crystal  symmetry  system  theory  remark  result
one Na atom on a free-standing pristine PtSe2 monolayer with the octahedral 1T structure  -  -  r2SCAN+rVV10  this method missed its lab check  binding energy (at its deepest site, against the free atom, positive if bound) 1.71 eV; energy relative to the free atom (at the transition state for passing through) 2.43 eV; energy relative to bulk Na (at its deepest site) -0.58 eV; energy relative to bulk Na (at the transition state for passing through) 3.56 eV
one Zr atom on a free-standing 1H-NbS2 monolayer with a top-bottom S vacancy pair at the closest possible separation  -  -  rev-vdW-DF2  the same calculation in r2SCAN+rVV10 missed its lab check; a lower state that displaces an atom of the sheet isn't counted  binding energy (at its deepest site, against the free atom, positive if bound) 7.47 eV; energy relative to bulk Zr (at its deepest site) -1.12 eV; energy relative to an adatom on the pristine sheet (at its deepest site) 0.55 eV
Ta single atom + V_Se(top) in free-standing 1H-WSe2 monolayer  -  -  r2SCAN+rVV10  this method missed its lab check  binding energy (at its deepest site, against the free atom, positive if bound) 6.14 eV; energy relative to the free atom (at the transition state for passing through) -1.76 eV; energy relative to bulk Ta (at its deepest site) 2.17 eV; energy relative to bulk Ta (at the transition state for passing through) 6.54 eV; energy relative to an adatom on the pristine sheet (at its deepest site) -4.15 eV; energy relative to an adatom on the pristine sheet (at the transition state for passing through) 0.22 eV
one K atom on free-standing graphene with a divacancy whose 4 rim atoms are each terminated by one H  -  -  RPBE on r2SCAN+rVV10 geometries  the same calculation in r2SCAN+rVV10 missed its lab check  binding energy (at its deepest site, against the free atom, positive if bound) 0.99 eV; energy relative to the free atom (at the transition state for passing through) 3.29 eV; energy relative to an adatom on the pristine sheet (at its deepest site) -0.11 eV; energy relative to an adatom on the pristine sheet (at the transition state for passing through) 4.17 eV
Sn single atom + V_S(top) in free-standing 1H-TaS2 monolayer  -  -  rev-vdW-DF2  the same calculation in r2SCAN+rVV10 missed its lab check  binding energy (at its deepest site, against the free atom, positive if bound) 3.44 eV; energy relative to the free atom (at the transition state for passing through) 1.22 eV; energy relative to bulk Sn (at its deepest site) -0.15 eV; energy relative to bulk Sn (at the transition state for passing through) 4.51 eV; energy relative to an adatom on the pristine sheet (at its deepest site) 0.44 eV; energy relative to an adatom on the pristine sheet (at the transition state for passing through) 5.11 eV
single Cu atom on suspended monolayer h-BN with a B monovacancy, 6% biaxial tension applied  -  -  r2SCAN+rVV10  this method missed its lab check  binding energy (at its deepest site, against the free atom, positive if bound) 6.90 eV; energy relative to the free atom (at the transition state for passing through) -6.68 eV; energy relative to bulk Cu (at its deepest site) -2.76 eV; energy relative to bulk Cu (at the transition state for passing through) -2.55 eV; energy relative to an adatom on the pristine sheet (at its deepest site) -6.18 eV; energy relative to an adatom on the pristine sheet (at the transition state for passing through) -5.96 eV
one V atom on a free-standing pristine TiS2 monolayer with the octahedral 1T structure  -  -  RPBE on r2SCAN+rVV10 geometries  the same calculation in r2SCAN+rVV10 missed its lab check  binding energy (at its deepest site, against the free atom, positive if bound) 4.42 eV; energy relative to the free atom (at the transition state for passing through) -2.90 eV
cubic tantalum metal  Im-3m, cubic  interstitial-interstitial H–N complex, supercell: 108 sites, separation: 2.57 Å, shared host neighbors: 2, Ta neighbors: 4 for H, 6 for N  RPBE on rescaled r2SCAN geometries  not checked against measurements  binding energy (positive if they attract) -0.077 eV
one Sb atom on free-standing monolayer 1H-WSe2 with two neighbouring Se vacancies in the upper face  -  -  RPBE on r2SCAN+rVV10 geometries  the same calculation in r2SCAN+rVV10 missed its lab check  binding energy (at its deepest site, against the free atom, positive if bound) 2.42 eV; energy relative to the free atom (at the transition state for passing through) 3.16 eV; energy relative to an adatom on the pristine sheet (at its deepest site) -2.50 eV; energy relative to an adatom on the pristine sheet (at the transition state for passing through) 3.08 eV
cubic aluminum  Fm-3m, cubic  H-S pair, with H interstitial and S substituting off-center for Al,, supercell: 108 sites, separation: 2.52 Å, shared host neighbors: none, Al neighbors: 3 for H, 3 for S  RPBE on rescaled r2SCAN geometries  not checked against measurements; takes r2SCAN's k-mesh correction, which is too large for this functional; may include binding to the vacancy beside S  binding energy (positive if they attract) 0.319 eV
single Mn adatom on suspended graphene with one C vacancy, biaxially stretched by 2%  -  -  HSE06+rVV10 on r2SCAN+rVV10 geometries  the same calculation in r2SCAN+rVV10 missed its lab check  binding energy (at its deepest site, against the free atom, positive if bound) 5.71 eV; energy relative to the free atom (at the transition state for passing through) -3.59 eV
single Ti atom on freestanding 1H-WSe2 monolayer with two adjacent Se column vacancies (four Se atoms missing)  -  -  HSE06+rVV10 on r2SCAN+rVV10 geometries  the same calculation in r2SCAN+rVV10 missed its lab check  binding energy (at its deepest site, against the free atom, positive if bound) 5.02 eV; energy relative to the free atom (at the transition state for passing through) -3.79 eV; energy relative to an adatom on the pristine sheet (at its deepest site) -3.66 eV; energy relative to an adatom on the pristine sheet (at the transition state for passing through) -2.43 eV
lone Ag atom on free-standing graphene with a 4-vacancy cluster comprising one C site and its three adjacent sites  -  -  RPBE on r2SCAN+rVV10 geometries  the same calculation in r2SCAN+rVV10 missed its lab check  binding energy (at its deepest site, against the free atom, positive if bound) -0.55 eV; energy relative to the free atom (at the transition state for passing through) 0.02 eV; energy relative to an adatom on the pristine sheet (at its deepest site) 0.31 eV; energy relative to an adatom on the pristine sheet (at the transition state for passing through) -0.22 eV
free-standing graphene sheet with one Br atom on it and a V6 pore (one missing hexagon) whose 6 edge atoms are replaced by N  -  -  RPBE-D3(0) on r2SCAN+rVV10 geometries  barely checked against measurements  binding energy (at its deepest site, against the free atom, positive if bound) 0.49 eV; energy relative to ½ Br2 (at its deepest site) 0.63 eV
Pb single atom on pristine GaS monolayer, free-standing  -  -  HSE06+rVV10 on r2SCAN+rVV10 geometries  the same calculation in r2SCAN+rVV10 missed its lab check  binding energy (at its deepest site, against the free atom, positive if bound) 0.75 eV; energy relative to the free atom (at the transition state for passing through) 1.95 eV
Cu  Fm-3m  Ru-H pair (Ru on Cu's site and interstitial H), 108-site supercell, 1.73 Å apart, sharing 4 host neighbours, H beside 5 Cu  r2SCAN  not checked against measurements  binding energy (positive if they attract) 0.311 eV
one Ti atom on substrate-free monolayer 1H-WS2 with a W-centred vacancy complex that includes all six S neighbours, three from each face  -  -  HSE06+rVV10 on r2SCAN+rVV10 geometries  the same calculation in r2SCAN+rVV10 missed its lab check; includes a lasting relaxation of the sheet; the empty opening is metastable  binding energy (at its deepest site, against the free atom, positive if bound) 6.69 eV; energy relative to the free atom (at the transition state for passing through) -6.69 eV; energy relative to an adatom on the pristine sheet (at its deepest site) -5.04 eV; energy relative to an adatom on the pristine sheet (at the transition state for passing through) -5.03 eV
one Cu atom on free-standing monolayer 1H-WSe2 with a vacancy of one W and three of its Se neighbours (cut from the upper face)  -  -  rev-vdW-DF2 on r2SCAN+rVV10 geometries  the same calculation in r2SCAN+rVV10 missed its lab check  binding energy (at its deepest site, against the free atom, positive if bound) 3.44 eV; energy relative to the free atom (at the transition state for passing through) -3.44 eV; energy relative to an adatom on the pristine sheet (at its deepest site) -2.45 eV; energy relative to an adatom on the pristine sheet (at the transition state for passing through) -2.45 eV
lone Rh adatom on a suspended 1H-MoS2 sheet, one layer thick, with a 21.8° tilt boundary of pentagons and heptagons with Mo-Mo bonds  -  -  RPBE on r2SCAN+rVV10 geometries  the same calculation in r2SCAN+rVV10 missed its lab check  binding energy (at its deepest site, against the free atom, positive if bound) 4.14 eV; energy relative to the free atom (at the transition state for passing through) -2.54 eV; energy relative to an adatom on the pristine sheet (at its deepest site) -1.79 eV; energy relative to an adatom on the pristine sheet (at the transition state for passing through) -0.19 eV
isolated W adatom on free-standing 1H-phase monolayer MoS2 with one S vacancy in the top surface, strained biaxially by +6% (tensile)  -  -  rev-vdW-DF2 on r2SCAN+rVV10 geometries  the same calculation in r2SCAN+rVV10 missed its lab check  binding energy (at its deepest site, against the free atom, positive if bound) 6.99 eV; energy relative to the free atom (at the transition state for passing through) -5.78 eV; energy relative to an adatom on the pristine sheet (at its deepest site) -0.92 eV; energy relative to an adatom on the pristine sheet (at the transition state for passing through) 0.29 eV
Ti single atom + V_Se(top) in free-standing 1H-MoSe2 monolayer  -  -  RPBE on r2SCAN+rVV10 geometries  the same calculation in r2SCAN+rVV10 missed its lab check  binding energy (at its deepest site, against the free atom, positive if bound) 4.81 eV; energy relative to the free atom (at the transition state for passing through) -1.13 eV; energy relative to an adatom on the pristine sheet (at its deepest site) -3.22 eV; energy relative to an adatom on the pristine sheet (at the transition state for passing through) 0.47 eV
cubic iridium  Fm-3m, cubic  C_i–C_i defect pair, 108 atoms in the defect-free supercell  RPBE on rescaled r2SCAN geometries  not checked against measurements; may not be converged with the k-mesh  binding energy (of the most stable configuration found, positive if they attract) -0.034 eV
single Mn atom on freestanding monolayer 1H-WSe2 with one W and three adjacent Se atoms removed from the upper face  -  -  HSE06+rVV10 on r2SCAN+rVV10 geometries  the same calculation in r2SCAN+rVV10 missed its lab check  binding energy (at its deepest site, against the free atom, positive if bound) 3.69 eV; energy relative to the free atom (at the transition state for passing through) -3.64 eV; energy relative to an adatom on the pristine sheet (at its deepest site) -3.43 eV; energy relative to an adatom on the pristine sheet (at the transition state for passing through) -3.38 eV
one Pd atom on free-standing pristine graphene  -  -  rev-vdW-DF2 on r2SCAN+rVV10 geometries  the same calculation in r2SCAN+rVV10 missed its lab check  binding energy (at its deepest site, against the free atom, positive if bound) 1.30 eV; energy relative to the free atom (at the transition state for passing through) 8.56 eV
Na adatom on free-standing single-layer hexagonal BN with a four-atom vacancy (one N plus its three nearest neighbours) and 6 O-substituted rim atoms  -  -  rev-vdW-DF2 on r2SCAN+rVV10 geometries  the same calculation in r2SCAN+rVV10 missed its lab check  binding energy (at its deepest site, against the free atom, positive if bound) 0.95 eV; energy relative to an adatom on the pristine sheet (at its deepest site) -0.80 eV
single Zr atom on suspended graphene with a hexavacancy (one C6 ring missing) whose 6 rim atoms are each saturated with one F  -  -  HSE06+rVV10 on r2SCAN+rVV10 geometries  the same calculation in r2SCAN+rVV10 missed its lab check; a lower state that displaces an atom of the sheet isn't counted  binding energy (at its deepest site, against the free atom, positive if bound) 2.35 eV; energy relative to an adatom on the pristine sheet (at its deepest site) -0.34 eV
single Ta atom on freestanding 1H-WS2 monolayer with two adjacent S vacancies in the top S layer  -  -  RPBE on r2SCAN+rVV10 geometries  the same calculation in r2SCAN+rVV10 missed its lab check  binding energy (at its deepest site, against the free atom, positive if bound) 5.70 eV; energy relative to an adatom on the pristine sheet (at its deepest site) -4.15 eV
lone Sr atom on a free-standing graphene membrane with a divacancy, 4 of its perimeter carbon atoms being replaced by O  -  -  RPBE on r2SCAN+rVV10 geometries  the same calculation in r2SCAN+rVV10 missed its lab check  binding energy (at its deepest site, against the free atom, positive if bound) 1.58 eV; energy relative to an adatom on the pristine sheet (at its deepest site) -1.21 eV
single Au atom on suspended monolayer h-BN with a B monovacancy, 6% biaxial tension applied  -  -  RPBE on r2SCAN+rVV10 geometries  the same calculation in r2SCAN+rVV10 missed its lab check  binding energy (at its deepest site, against the free atom, positive if bound) 3.42 eV; energy relative to the free atom (at the transition state for passing through) -2.97 eV; energy relative to an adatom on the pristine sheet (at its deepest site) -3.51 eV; energy relative to an adatom on the pristine sheet (at the transition state for passing through) -3.07 eV
Mo adatom on a free-standing 1T-HfS2 monolayer with a nearest-neighbour S divacancy across the layer, one vacancy in the top and one in the bottom face  -  -  r2SCAN+rVV10  this method missed its lab check; may not be converged  binding energy (at its deepest site, against the free atom, positive if bound) 4.04 eV; energy relative to the free atom (at the transition state for passing through) -2.47 eV; energy relative to bulk Mo (at its deepest site) 1.95 eV; energy relative to bulk Mo (at the transition state for passing through) 3.52 eV; energy relative to an adatom on the pristine sheet (at its deepest site) -0.98 eV; energy relative to an adatom on the pristine sheet (at the transition state for passing through) 0.59 eV
one Rh atom on free-standing monolayer 1H-TaS2 with O in place of one S of the upper face  -  -  r2SCAN+rVV10 on rev-vdW-DF2 geometries  this method missed its lab check; noisy, as this method makes the sheet falsely magnetic  binding energy (at its deepest site, against the free atom, positive if bound) 5.14 eV; energy relative to the free atom (at the transition state for passing through) -1.68 eV; energy relative to an adatom on the pristine sheet (at its deepest site) -1.17 eV; energy relative to an adatom on the pristine sheet (at the transition state for passing through) 2.29 eV
one Mo atom on free-standing monolayer 1H-MoTe2 with one Mo vacancy  -  -  rev-vdW-DF2 on r2SCAN+rVV10 geometries  the same calculation in r2SCAN+rVV10 missed its lab check  binding energy (at its deepest site, against the free atom, positive if bound) 10.58 eV; energy relative to the free atom (at the transition state for passing through) -3.19 eV; energy relative to an adatom on the pristine sheet (at its deepest site) -9.40 eV; energy relative to an adatom on the pristine sheet (at the transition state for passing through) -2.01 eV